Simulation summary

β-Si3N4 (space group P63/m), interstitial C, charge -2, no free-carrier scattering, 1e20 defects/cm³ by HSE06 (partly with r2SCAN force constants) + T-matrix and Boltzmann transport (remark: the same calculation in r2SCAN missed its lab check on dopants that give free carriers; the defect's scattering is probably a little low; this method makes the pure crystal's conductivity far too high) → in-plane (⊥ c) lattice thermal conductivity at room temperature 67.7 W m-1 K-1, lattice thermal conductivity along the c axis at room temperature 124 W m-1 K-1